* YHf2Re6 (space group P63/mmc): r2SCAN meta-GGA density 16.41 g/cm³, energy above competing phases 11 meV/atom, cohesive energy 7.26 eV/atom, states at Fermi level 0.82 per eV per atom
* SrTh3Al8 (space group Pmmn, #59): r2SCAN meta-GGA density 5.72 g/cm³, energy above competing phases 24 meV/atom, cohesive energy 4.46 eV/atom, states at Fermi level 0.32 per eV per atom
* Sr2GeO4 (space group I4/mmm, #139): r2SCAN meta-GGA density 5.70 g/cm³, energy above competing phases 75 meV/atom, cohesive energy 5.36 eV/atom
* LaZr35 (space group P-6m2, #187): r2SCAN meta-GGA density 6.47 g/cm³, energy above competing phases 34 meV/atom, cohesive energy 5.61 eV/atom, states at Fermi level 0.77 per eV per atom